4H-ZnS (P63mc) (+1.6% biaxial strain in the (10-10) plane) was studied in PBE+D4, where its hole mass (harmonic mean over directions) equals 0.430 m_e. In the lab, unstrained ZnS (phase not stated) shows a hole mass of 0.59 m_e.